Simulation summary

rev-vdW-DF2 run on H-terminated Si(100)-(2×1) (one H per dimer atom), band of the bend of SiH bonded to three Si (mixed with the symmetric Si-C stretch of CH3 bonded to Si; 2 modes per cell) at the reacting site after the step Si-H* + SiMe3Cl → Si-SiMe3* + HCl, 1.2 nm² surface cell (remark: the product may have lower forms) finished: intensity-weighted ⟨ν̃_harm⟩ = 583 cm^-1
PBEsol at r2SCAN's lattice run on quartz-type germanium(IV) oxide, Hf_Ge-P_Ge pair, charge +1, C1 symmetry, local vibrational mode: the 3rd highest of 9, mainly a stretch of O-P (remark: its lab check passed, but had no case like this) finished: harmonic vibrational wavenumber = 1039 cm^-1
HSE06-D3(BJ) run on α-cristobalite SiO2(101) surface with 4.9 single silanol groups per nm², band of the umbrella of CH3 bonded to Si (3 modes per cell) at the reacting site after the step O-H* + SiMe3(NMe2) → O-SiMe3* + HNMe2, 1.6 nm² surface cell (remark: such values missed their lab check in r2SCAN+rVV10; the product may have lower forms) finished: intensity-weighted ⟨ν̃_harm⟩ = 1273 cm^-1
rev-vdW-DF2 run on a-InGaZnO4 (6.9 OH/nm²), band of the O-H stretch of hydrogen-bonded OH bonded to Ga and In (one mode per cell) at the reacting site after the step O-H* + O-SiH2(NEt2)* → (O)2SiH2* + HNEt2 (earlier: SiH2(NEt2)2 binds at O-H and loses NEt2 as HNEt2), 1.2 nm² surface cell (remark: such values missed their lab check in r2SCAN+rVV10; one small patch, and a learned potential made the glass; the product may have lower forms) finished: ω_harm = 3161 cm^-1
r2SCAN+rVV10 run on bare GaN(10-10) surface, band of the symmetric N-C stretch of CH3 bonded to N (4 modes per cell) at the reacting site after the step Hf(NMe2)4 → Hf(NMe2)3* + NMe2*, 1.0 nm² surface cell (remark: the product may have lower forms) finished: intensity-weighted ⟨ν̃_harm⟩ = 929 cm^-1, harmonic wavenumber with deuterium substituted for hydrogen = 817 cm^-1
DFT (PBEsol) run on NH2/NH-terminated β-Si3N4(0001) (6.0 NH2 nm⁻², 6.0 NH nm⁻²), band of the Si-N stretch of NH2 bonded to Si (mixed with the motion of the slab's own bonds; the lower in wavenumber of 2 such; one mode per cell) at the reacting site after the step Ru(chd)(CO)3 → Ru(chd)(CO)2* + CO (chd = 1,3-cyclohexadiene), 1.5 nm² surface cell (remark: such values missed their lab check in r2SCAN+rVV10; the product may have lower forms) finished: ω_harm = 785 cm^-1
HSE06 at r2SCAN's lattice run on ZB gallium monoarsenide, Be_Ga-Sn_Ga pair, charge 0, Cs symmetry, local vibrational mode: the 2nd highest of 3 finished: harmonic mode frequency ω (64-site supercell, Brillouin zone sampled at one point) = 496 cm^-1
DFT (PBEsol) run on bare Ru(0001), band of the symmetric Ta-Cl stretch of Cl bonded to Ru and Ta (mixed with the Ru-Cl stretch of Cl bonded to Ru and Ta; one mode per cell) at the reacting site after the step TaCl5 → TaCl4* + Cl*, 1.0 nm² cell (remark: such values missed their lab check in r2SCAN+rVV10; the product may have lower forms) finished: ω_harm = 304 cm^-1